Simulation summary

According to rev-vdW-DF2//r2SCAN+rVV10, WCl5 adsorbed on a full inhibitor layer of acetic acid (bound by AcOH + NH2* → C2H3O2* + NH3; 4.3 per nm²) on amorphous Si3N4 surface with 4.3 NH2 nm⁻² and 4.3 NH nm⁻² (1.16 nm² supercell) (remark: not checked against measurements; one patch of a glass that a learned potential made; the slab has a lower form) has a molecular adsorption energy (negative if bound) of -0.90 eV.
At the rev-vdW-DF2//r2SCAN+rVV10 level, tricarbonyl(1,3-cyclohexadiene)ruthenium adsorbed on a full inhibitor layer of bis(dimethylamino)dimethylsilane (bound by SiMe2(NMe2)2 → SiC6H17N2* + ½ H2; 1.9 per nm²), less one molecule per cell, on Ru(0001) (clean surface) (1.57 nm² supercell) (remark: not checked against measurements) shows a molecular adsorption energy (negative if bound) of -3.21 eV.
According to r2SCAN+rVV10, MoCl5 adsorbed on a full inhibitor layer of dichlorodimethylsilane (bound by SiMe2Cl2 + H* → SiC2H6Cl* + HCl; 3.6 per nm²) on a-Al2O3 with a surface OH coverage of 7.2 per nm² (1.11 nm² supercell) (remark: not checked against measurements; one patch of a glass that a learned potential made; the slab has a lower form) has a molecular adsorption energy (negative if bound) of -0.51 eV.
At the r2SCAN+rVV10 level, tetrakis(dimethylamido)hafnium adsorbed on a full inhibitor layer of butylphosphonic acid (bound by BuPO3H2 + OH* → PC4H10O3* + H2O; 3.3 per nm²), less one molecule per cell, on a-HfO2 with a surface OH coverage of 6.7 per nm² (1.19 nm² supercell) (remark: not checked against measurements; one patch of a glass that a learned potential made) shows a molecular adsorption energy (negative if bound) of -1.02 eV.
At the r2SCAN+rVV10 level, trimethoxy(propyl)silane adsorbed on amorphous TiO2 with 4.1 OH per nm² (1.46 nm² cell) (remark: not checked against measurements; one patch of a glass that a learned potential made) shows a molecular adsorption energy (negative if bound) of -1.39 eV.
According to r2SCAN+rVV10, methoxo(methyl)bis(methylcyclopentadienyl)hafnium adsorbed on a full inhibitor layer of trimethoxy(propyl)silane (bound by Si(nPr)(OMe)3 → SiC5H13O2* + CH2O* + ½ H2; 2.0 per nm²) on W(110) (clean surface) (1.48 nm² supercell) (remark: not checked against measurements) has a molecular adsorption energy (negative if bound) of -1.12 eV.
According to rev-vdW-DF2//r2SCAN+rVV10, dimethylbis(methylcyclopentadienyl)hafnium adsorbed on Pt(111) (clean surface) (1.07 nm² supercell) (remark: this method missed its lab check on desorption; a lower, reacted state exists; its electronic state is in doubt) has a molecular adsorption energy (negative if bound) of -1.78 eV.
At the optB88-vdW//r2SCAN+rVV10 level, trimethylgallium adsorbed on bare (100) face of TiN (1.16 nm² supercell) (remark: not checked against measurements) shows a molecular adsorption energy (negative if bound) of -1.33 eV.
At the optB88-vdW//r2SCAN+rVV10 level, butylphosphonic acid adsorbed on AlN(0001) with θ(NH2) = 0.75 and θ(NH3) = 0.25 per top-layer Al atom (1.00 nm² supercell) (remark: not checked against measurements; the polar slab has an unscreened field) shows a molecular adsorption energy (negative if bound) of -1.06 eV.
According to optB88-vdW//r2SCAN+rVV10, MoO2Cl2 adsorbed on a full inhibitor layer of butylphosphonic acid (bound by BuPO3H2 → PC4H10O3* + ½ H2; 5.4 per nm²), less one molecule per cell, on Cu(111) (clean surface) (1.48 nm² supercell) (remark: not checked against measurements; the reference layer relaxed to a lower form) has a molecular adsorption energy (negative if bound) of -0.53 eV.
At the optB88-vdW//r2SCAN+rVV10 level, tricarbonyl(cycloheptatriene)molybdenum adsorbed on Mo(110) (clean surface) (1.12 nm² supercell) (remark: not checked against measurements; the adsorbed molecule has a nearly broken bond) shows a molecular adsorption energy (negative if bound) of -4.95 eV.
At the r2SCAN+rVV10 level, (benzene)(1,3-cyclohexadiene)ruthenium adsorbed on methylated amorphous SiO2 with 2.8 Si-CH3/nm² and 1.4 OH/nm² (model of SiOCH) (1.45 nm² supercell) (remark: not checked against measurements; one patch of a glass that a learned potential made; the slab may have a lower form) shows a molecular adsorption energy (negative if bound) of -0.82 eV.
At the r2SCAN+rVV10 level, acetic acid adsorbed on Co(0001) (clean surface) (0.84 nm² supercell) shows a molecular adsorption energy (negative if bound) of -0.87 eV.
At the rev-vdW-DF2//r2SCAN+rVV10 level, bis(ethylcyclopentadienyl)ruthenium adsorbed on a full inhibitor layer of acetic acid (bound by AcOH + OH* → C2H3O2* + H2O; 4.5 per nm²), less one molecule per cell, on hydroxylated monoclinic ZrO2(-111), with 4.5 bridging OH per nm² (1.33 nm² cell) (remark: not checked against measurements) shows a molecular adsorption energy (negative if bound) of -0.91 eV.
According to optB88-vdW//r2SCAN+rVV10, B2H6 adsorbed on Si0.5Ge0.5(100)-(2×1) with the dangling bond of each dimer atom saturated by one Cl (1.22 nm² supercell) (remark: not checked against measurements; one random arrangement of the alloy) has a molecular adsorption energy (negative if bound) of -0.25 eV.
At the optB88-vdW//r2SCAN+rVV10 level, tricarbonyl(2,3-dimethylbutadiene)ruthenium adsorbed on amorphous MoO3 with 4.1 × 10¹⁴ OH/cm² (model of Mo native oxide) (1.46 nm² supercell) (remark: not checked against measurements; an electron probably moves on adsorption; one patch of a glass that a learned potential made) shows a molecular adsorption energy (negative if bound) of -1.14 eV.
At the rev-vdW-DF2//r2SCAN+rVV10 level, (dimethylamino)trimethylsilane adsorbed on Si(100)-2×1:H, with a single H on every dimer atom (1.18 nm² supercell) (remark: not checked against measurements) shows a molecular adsorption energy (negative if bound) of -0.45 eV.
According to optB88-vdW//r2SCAN+rVV10, H2O adsorbed on a full inhibitor layer of acetic acid (bound by AcOH + OH* → C2H3O2* + H2O; 3.4 per nm²) on amorphous WO3 with 4.1 OH/nm² (model of the native oxide on W) (1.46 nm² supercell) (remark: r2SCAN+rVV10 missed its lab check on layers' densities and losses; one patch of a glass that a learned potential made) has a molecular adsorption energy (negative if bound) of -0.89 eV.
According to rev-vdW-DF2//r2SCAN+rVV10, HfCl4 adsorbed on a full inhibitor layer of bis(dimethylamino)dimethylsilane (bound by SiMe2(NMe2)2 + H* → SiC4H12N* + C2H7N; 1.9 per nm²) on disordered RuO2 adlayer on Ru(0001) with surface OH coverage of 3.8 per nm² (model of native RuOx on Ru) (1.57 nm² supercell) (remark: not checked against measurements; its electronic state is in doubt; one patch of a glass that a learned potential made) has a molecular adsorption energy (negative if bound) of -0.50 eV.